When the hexagonal Mo-Co compound MoCo5(10-10) surface in P-62m (15.1 Å film) is calculated with r²SCAN+rVV10 (remark: doubtful), the surface formation energy is 3.00 J m⁻².
We ran r²SCAN on the (11-20) surface of WTiSiC3 in P3m1 (6.3 Å film) and found that its surface formation energy is 2.04 J m⁻².
When the tetragonal Pd-Au-Sn compound PdAuSn(110) surface in I4mm (7.5 Å film) is calculated with MACE-MPA-0 (machine-learned potential), the surface formation energy is 0.46 J m⁻².
When the (001) surface plane of monoclinic potassium osmium bromide (K2OsBr6) in C2/m (11.9 Å film) is calculated with r²SCAN, the surface formation energy is 0.08 J m⁻².
We ran r²SCAN on the orthorhombic Fe-Pt compound Fe2Pt3(010) surface in Fdd2 (6.5 Å film) (remark: doubtful: it includes the strain energy of another functional's geometry) and found that its surface formation energy is 2.21 J m⁻².
We ran r²SCAN on the (11-20) surface plane of rhombohedral yttrium bismuth telluride (Y2BiTe) in R-3m (4.4 Å film) and found that its surface formation energy is 0.78 J m⁻².
We ran GGA-PBEsol on the (110) surface of Mg2Zn3Ga4 in Fmmm (8.8 Å film) (remark: doubtful: the cells may differ in a second way, such as a distortion that only some of them made, so their differences needn't come from the stated change) and found that its surface formation energy is 0.76 J m⁻².
We ran r²SCAN on the monoclinic La2Co2Ge2N(010) surface in C2/m (9.8 Å film) and found that its surface formation energy is 1.49 J m⁻².